Calculated properties

formula, symmetry, system, method, remark, work function [eV]
HfSbTe4, "C2/m, monoclinic", "free-standing 2D crystal, 1-layer-thick film", r2SCAN+D3(BJ), -, 5.34
Ca2Au6Sb(10-10) surface, "P-3m1, trigonal", slab thickness = 11.0 Å, HISS, -, 3.81
Ru5Pt(11-20) surface, "P-6m2, hexagonal", slab thickness = 6.8 Å, r2SCAN, -, 4.63
Ti2Co2Cu, P4/mbm, "(100) surface, 10.0 Å film", r2SCAN, -, 3.93
Sr4Mg3Zn2(110) surface, "C2/m, monoclinic", slab thickness = 4.3 Å, r2SCAN+rVV10, -, 2.55
RuAl12(001) surface, "Im-3, cubic", slab thickness = 3.7 Å, r2SCAN+rVV10, -, 4.14
Ti2AgAl3(010) surface, "Cmmm, orthorhombic", slab thickness = 6.2 Å, r2SCAN, -, 4.26
Ba3Ag2Sn2(001) surface, "C2/m, monoclinic", slab thickness = 7.8 Å, HSE06, -, 2.55
LaAg4Al2, -, "(100)-cut slab, thickness: approx. 10 Å, indexing: ordered cell", MS-B86bl, -, 3.70
Sc3NiZn2, P4/mmm, "(110) surface, 9.1 Å film", HSE06, -, 3.74
TaSnSe4, "C2/m, monoclinic", "free-standing 2D crystal, 3-layer slab", rVV10, doubtful, 5.52
ordered W0.75Mo0.25(100) surface, "I4/mmm, tetragonal", slab thickness = 4.5 Å, r2SCAN, -, 4.58